Simulation summary

At the r2SCAN meta-GGA level, SrMgNiZn2 (Imm2, no. 44) shows a Ni 3d electron count per atom (filled states) of 9.2, an EF-referenced center of mass of the occupied Ni 3d partial DOS of -1.48 eV, a Zn 3d electron count per atom (filled states) of 10 and an EF-referenced center of mass of the occupied Zn 3d partial DOS of -7.34 eV. According to r²SCAN+rVV10, triclinic TlSbS2 has a S 3p electron count per atom (filled states) of 4.6 and a VBM-referenced center of mass of the occupied S 3p partial DOS of -2.39 eV. At the r²SCAN+rVV10 level, Sr3CaPt (C2/c, no. 15) shows a Pt 5d electron count per atom (filled states) of 9.6 and an EF-referenced center of mass of the occupied Pt 5d partial DOS of -3.13 eV. At the r2SCAN meta-GGA level, CeBiOSe2 (P4/nmm, no. 129) shows a Bi 6p electron count per atom (filled states) of 2.1, an EF-referenced center of mass of the occupied Bi 6p partial DOS of -4.26 eV, an O 2p electron count per atom (filled states) of 4.7, an EF-referenced center of mass of the occupied O 2p partial DOS of -4.31 eV, a Se 4p electron count per atom (filled states) of 4.6 and an EF-referenced center of mass of the occupied Se 4p partial DOS of -3.08 eV.